Computed values

the study of a defect (r²SCAN, against HSE06's band edges) predicts that an interstitial Pd atom in RhSc3O6 in R-3 has a defect formation energy (DFE) with EF at the center of the band gap, under defect-favoring growth conditions of 4.96 eV, an interstitial E_f at EF = Eg/2 (elemental chemical potential) of 4.96 eV and a formation energy of the defect on its preferred site (Fermi level at midgap, most favourable chemical potentials) of 4.96 eV.